Calculated properties

crystal; theory; remark; neutral formation energy referenced to solid Se and α-S [eV]
Se on S's site beside a vacancy of S across the layer in free-standing monolayer 2H-MoS2; rev-vdW-DF2; not checked against measurements; 3.32